{"compound": "barium manganese phosphide (BaMnP)", "space_group": "P4/nmm", "method": "DFT-PBEsol", "mean density of states in a window of roughly ±0.2 eV centred on E_F [states/eV per atom]": 0.669, "degree of spin polarisation around E_F [%]": -24.65, "shear modulus (VRH average) [GPa]": 16.60, "aggregate Young's modulus Y (VRH) [GPa]": 43.16, "elastic stiffness c11 [GPa]": 102.8, "elastic stiffness c12 [GPa]": 39.49}
{"compound": "magnesium yttrium carbide (MgY3C)", "space_group": "Pm-3m", "system": "at the lattice parameters of MgY3O", "method": "DFT-PBEsol", "mean density of states in a window of roughly ±0.2 eV centred on E_F [states/eV per atom]": 1.298}
{"compound": "vanadium carbide (V4C3)", "space_group": "C2/m", "method": "DFT-HSE06", "mean density of states in a window of roughly ±0.2 eV centred on E_F [states/eV per atom]": 0.396, "shear modulus (VRH average) [GPa]": 148.0, "aggregate Young's modulus Y (VRH) [GPa]": 374.4, "ν_H": 0.265, "polycrystalline longitudinal sound velocity [km s⁻¹]": 8.861, "aggregate shear-wave velocity V_S [km s⁻¹]": 5.012}
{"compound": "copper hafnium nitride (CuHfN2)", "space_group": "P3m1", "method": "SCAN+rVV10", "mean density of states in a window of roughly ±0.2 eV centred on E_F [states/eV per atom]": 0.857, "Fermi velocity averaged over the Fermi surface [10⁵ m/s]": 2.540}
{"compound": "rock salt CdSe", "system": "biaxial ε_∥ = -1%, (001) plane", "method": "MS-B86bl", "mean density of states in a window of roughly ±0.2 eV centred on E_F [states/eV per atom]": 0.247, "Fermi velocity averaged over the Fermi surface [10⁵ m/s]": 3.597, "strain energy [meV per atom]": 2.063, "average of the two in-plane principal stresses (tension taken as positive) [GPa]": -1.222}
{"compound": "lanthanum titanium gallium germanide (LaTiGaGe2)", "space_group": "I-4m2", "method": "WC", "remark": "doubtful: the average over energy may be far from the value at the Fermi level itself, and can even change the other way", "mean density of states in a window of roughly ±0.2 eV centred on E_F [states/eV per atom]": 0.753}
{"compound": "RuPdSi", "space_group": "F-43m", "method": "SCAN", "mean density of states in a window of roughly ±0.2 eV centred on E_F [states/eV per atom]": 0.649, "Fermi velocity averaged over the Fermi surface [10⁵ m/s]": 5.522}
{"compound": "Mo2GaC MAX phase", "space_group": "P63/mmc", "system": "+2% uniaxial strain along [1-100]", "method": "OFR2", "mean density of states in a window of roughly ±0.2 eV centred on E_F [states/eV per atom]": 0.581}
{"compound": "OsTlOCl4", "space_group": "C2/m", "method": "DFT-r2SCAN", "mean density of states in a window of roughly ±0.2 eV centred on E_F [states/eV per atom]": 0.407}
{"compound": "Pt2MgGa", "space_group": "P4/mmm", "method": "DFT-r2SCAN", "mean density of states in a window of roughly ±0.2 eV centred on E_F [states/eV per atom]": 0.266, "Fermi velocity averaged over the Fermi surface [10⁵ m/s]": 8.057, "orientationally averaged unscreened plasma frequency [eV]": 6.516, "in-plane Drude plasma frequency [eV]": 6.298, "unscreened plasma frequency along c [eV]": 6.931, "direction-averaged ρλ [10⁻¹⁶ Ω m²]": 13.02}
{"compound": "lead tungsten fluoride (PbWF6)", "space_group": "R-3", "method": "vdW-DF", "mean density of states in a window of roughly ±0.2 eV centred on E_F [states/eV per atom]": 1.854, "shear modulus (VRH average) [GPa]": 6.82, "aggregate Young's modulus Y (VRH) [GPa]": 18.96, "elastic stiffness c11 [GPa]": 39.13, "elastic stiffness c12 [GPa]": 23.26, "elastic stiffness c13 [GPa]": 23.54}
{"compound": "Sc-W compound ScW", "space_group": "P4/nmm", "method": "optB88-vdW", "mean density of states in a window of roughly ±0.2 eV centred on E_F [states/eV per atom]": 0.822, "Fermi velocity averaged over the Fermi surface [10⁵ m/s]": 3.205}
{"compound": "Hf2MoPd", "space_group": "P4/mmm", "method": "vdW-DF3-opt1", "mean density of states in a window of roughly ±0.2 eV centred on E_F [states/eV per atom]": 0.650, "Fermi velocity averaged over the Fermi surface [10⁵ m/s]": 4.079}
{"compound": "lanthanum titanium indium carbide (LaTi2InC)", "space_group": "P4/mmm", "system": "at the lattice parameters of LaTi2AlC", "method": "SCAN+rVV10", "remark": "doubtful: the cells may be in different spin or electronic states, so their differences needn't come from the stated change", "mean density of states in a window of roughly ±0.2 eV centred on E_F [states/eV per atom]": 0.673}
{"compound": "Sr2PdSn3", "space_group": "Cm", "method": "rev-vdW-DF2", "mean density of states in a window of roughly ±0.2 eV centred on E_F [states/eV per atom]": 0.440}
{"compound": "Ta-Pd compound TaPd2", "space_group": "Cmcm", "system": "biaxial ε_∥ = +0.8%, (001) plane", "method": "WC", "mean density of states in a window of roughly ±0.2 eV centred on E_F [states/eV per atom]": 0.671}
{"compound": "Ga3AlN2Sb2", "space_group": "P3m1", "method": "DFT-r2SCAN", "mean density of states in a window of roughly ±0.2 eV centred on E_F [states/eV per atom]": 0.220}
{"compound": "Sc-Nb-Ru compound ScNbRu4", "space_group": "F-43m", "system": "at the lattice parameters of ScNbCo4", "method": "DFT-PBEsol", "mean density of states in a window of roughly ±0.2 eV centred on E_F [states/eV per atom]": 0.923}
{"compound": "HfZrVN2", "space_group": "R3m", "method": "DFT-r2SCAN", "mean density of states in a window of roughly ±0.2 eV centred on E_F [states/eV per atom]": 0.450, "orientationally averaged unscreened plasma frequency [eV]": 4.305, "in-plane Drude plasma frequency [eV]": 3.535, "unscreened plasma frequency along c [eV]": 5.533, "direction-averaged ρλ [10⁻¹⁶ Ω m²]": 13.28, "in-plane ρ_0 × λ (⊥ c) [10⁻¹⁶ Ω m²]": 17.67}
{"compound": "Ti3AlC2N2", "space_group": "P3m1", "method": "AM05", "mean density of states in a window of roughly ±0.2 eV centred on E_F [states/eV per atom]": 0.310}
{"compound": "platinum aluminum silicide (PtAl6Si2)", "space_group": "P-62m", "method": "HISS", "mean density of states in a window of roughly ±0.2 eV centred on E_F [states/eV per atom]": 0.211}
{"compound": "strontium indium tin germanide (Sr3In2SnGe)", "space_group": "Imm2", "method": "DFT-HSE06", "mean density of states in a window of roughly ±0.2 eV centred on E_F [states/eV per atom]": 0.249, "shear modulus (VRH average) [GPa]": 25.36, "aggregate Young's modulus Y (VRH) [GPa]": 61.91, "ν_H": 0.221, "polycrystalline longitudinal sound velocity [km s⁻¹]": 3.770, "aggregate shear-wave velocity V_S [km s⁻¹]": 2.257}
{"compound": "In2Ga2N3As", "space_group": "Pmm2", "method": "DFT-PBEsol", "mean density of states in a window of roughly ±0.2 eV centred on E_F [states/eV per atom]": 0.115, "shear modulus (VRH average) [GPa]": 45.16, "aggregate Young's modulus Y (VRH) [GPa]": 120.4, "ν_H": 0.333, "theoretical Vickers hardness (H_v, empirical model) [GPa]": 6.819, "polycrystalline longitudinal sound velocity [km s⁻¹]": 5.309}
{"compound": "Ti-Ir-Ru-Al compound TiIrRuAl6", "space_group": "P4mm", "method": "WC", "mean density of states in a window of roughly ±0.2 eV centred on E_F [states/eV per atom]": 0.506}
{"compound": "lithium cobalt silicide (LiCo2Si)", "space_group": "Fm-3m", "method": "HISS", "mean density of states in a window of roughly ±0.2 eV centred on E_F [states/eV per atom]": 0.220, "Fermi velocity averaged over the Fermi surface [10⁵ m/s]": 9.048}
{"compound": "Nb2Si3C5", "space_group": "P3m1", "method": "SCAN", "mean density of states in a window of roughly ±0.2 eV centred on E_F [states/eV per atom]": 0.345}
{"compound": "barium magnesium germanide (BaMg2Ge2)", "space_group": "I4/mmm", "method": "DFT-PBEsol", "mean density of states in a window of roughly ±0.2 eV centred on E_F [states/eV per atom]": 0.366, "orientationally averaged unscreened plasma frequency [eV]": 2.599, "in-plane Drude plasma frequency [eV]": 2.495, "unscreened plasma frequency along c [eV]": 2.794, "direction-averaged ρλ [10⁻¹⁶ Ω m²]": 36.80, "in-plane ρ_0 × λ (⊥ c) [10⁻¹⁶ Ω m²]": 42.36}
{"compound": "Hg-Al compound Hg2Al", "space_group": "Cmmm", "method": "DFT-r2SCAN", "mean density of states in a window of roughly ±0.2 eV centred on E_F [states/eV per atom]": 0.391}
{"compound": "Mg-Ni-Al compound MgNi2Al", "space_group": "P4/mmm", "method": "DFT (LDA)", "mean density of states in a window of roughly ±0.2 eV centred on E_F [states/eV per atom]": 0.531, "Fermi velocity averaged over the Fermi surface [10⁵ m/s]": 4.894}
{"compound": "ScNb2Mg", "space_group": "P4/mmm", "method": "optB86b-vdW", "remark": "doubtful: the average over energy may be far from the value at the Fermi level itself, and can even change the other way", "mean density of states in a window of roughly ±0.2 eV centred on E_F [states/eV per atom]": 1.153}
{"compound": "Ga3AsBi2", "space_group": "P3m1", "method": "r2SCAN+D3(BJ)", "mean density of states in a window of roughly ±0.2 eV centred on E_F [states/eV per atom]": 0.074}
{"compound": "Lu4Ir2AgAuC2", "space_group": "I4/mmm", "system": "applied [100]–[001] shear of +1.12%", "method": "DFT-HSE06", "mean density of states in a window of roughly ±0.2 eV centred on E_F [states/eV per atom]": 0.210, "strain energy [meV per atom]": 0.355, "shear stress [GPa]": 0.556}